{"formula": "fluorite-type In2Pt", "case": "substitutional Zn on the In site (ZnIn), 1 out of 16", "xc": "PET-OMAD-S (machine-learned potential)", "substitution energy E_sub [eV]": 0.46}
{"formula": "Mg4Zn2O5Cl", "sg": "Cm", "case": "close pair", "xc": "optB88-vdW", "remark": "doubtful: it includes the strain energy of another functional's geometry", "pair binding energy (negative = bound) [eV]": -4.434}
{"formula": "ordered Ta0.5Nb0.5C", "sg": "#166", "xc": "PBE", "cell parameter a [Å]": 3.168, "unit cell dimension c [Å]": 15.53, "density [g/cm³]": 10.99, "average distance from each atom to its closest neighbor [Å]": 2.234, "minimum atomic pair distance r_min [Å]": 2.228}
{"formula": "ordered In0.5Al0.5N", "sg": "#156", "case": "neutral N vacancy (VN) (next to 3 Al and 1 In), pure-element reservoirs, 36-atom supercell", "xc": "PBEsol", "defect formation enthalpy ΔH_f [eV]": 3.88}
{"formula": "MoSiC2", "sg": "#186", "case": "substitutional P on the C site (PC) (3-fold site), 25% P doping", "xc": "PBE", "electronic DOS in a window of about ±0.4 eV centered on the Fermi energy [states/eV per atom]": 0.515}
{"formula": "WSSe", "sg": "#164", "case": "freestanding sheet, 4L", "xc": "HSE06@PBE", "ionization potential (IP) [eV]": 5.85}
{"formula": "SrSnS3 (strontium tin sulfide)", "sg": "#62", "case": "(010) surface, slab thickness = 7.7 Å", "xc": "LDA", "electron affinity χ [eV]": 4.76}
{"formula": "L10 MnGa", "sg": "P4/mmm", "xc": "PBEsol", "atomic volume [Å^3/atom]": 12.9}
{"formula": "MoGe2 (molybdenum germanide)", "sg": "#62", "xc": "PBE", "electronic DOS in a window of about ±0.4 eV centered on the Fermi energy [states/eV per atom]": 0.153}
{"formula": "TiCu intermetallic", "sg": "#62", "xc": "PET-OMAD-S (machine-learned potential)", "remark": "without LO-TO splitting", "highest phonon wavenumber at q = 0 (without LO–TO splitting) [cm^-1]": 291}
{"formula": "FeCoNi intermetallic", "sg": "#156", "case": "(11-20) surface, slab thickness = 6.1 Å", "xc": "PET-OMat-S (machine-learned potential)", "surface formation energy [J m-2]": 2.38}
{"formula": "vacancy-ordered double perovskite PbCs2Cl6(111) surface", "case": "slab thickness = 18.8 Å", "xc": "PBEsol", "ionization potential (IP) [eV]": 6.95}
{"formula": "W3S4Se2", "sg": "#8", "case": "freestanding sheet, thickness 1 layer", "xc": "rev-vdW-DF2", "ΔH_f [eV/atom]": -0.76}
{"formula": "InGaAl2N4", "sg": "Pm", "xc": "PBEsol", "remark": "doubtful: it includes the strain energy of another functional's geometry", "energy of mixing ΔE_mix (reference states: InAlN2 and GaAlN2, both in space group Pmn21) [meV per atom]": 20.23}
{"formula": "TaTi2C3 (tantalum titanium carbide)", "sg": "#71", "case": "(010) surface, slab thickness = 6.6 Å", "xc": "PBE", "surface formation energy [J m-2]": 1.58}
{"formula": "bcc Fe(001) surface", "sg": "#229", "case": "slab thickness = 9.8 Å", "xc": "PBE", "net spin moment [μB per atom]": 2.51}